Simulation summary

| formula | space group | case | functional | ²⁷Al C_Q [MHz] | atomic spin population (Voronoi partitioning) [electrons] |
|---|---|---|---|---|---|
| wurtzite AlN | P63mc | Mg on Al's site next to a vacancy of Al, charge -1, spin 3/2, about Cs symmetry, nucleus: Al with 4 N at 1.86 to 1.89 Å, 5.01 Å from the atom with the most spin, mean of 2 alike | DD-PBE0 on HSE06 geometries | -2.80 | -0.001 |